Computed values

According to r2SCAN+rVV10 with HSE06 band edges, Tl on Cu's site in TlCuThSe3 in Cmcm (remark: further charges may be stable) has a transition level above valence band (+2/0) of 0.72 eV, a transition level below conduction band (+2/0) of 1.54 eV, a transition level above valence band (0/-2) of 1.82 eV, a transition level below conduction band (0/-2) of 0.44 eV, a transition level above valence band (-2/-3) of 2.23 eV and a transition level below conduction band (-2/-3) of 0.03 eV. At the r2SCAN with HSE06 band edges level, a vacant C site in Sc₄C₃ in I-43d (remark: further charges may be stable) shows a transition level above valence band (+2/+1) of 0.74 eV and a transition level below conduction band (+2/+1) of 0.27 eV.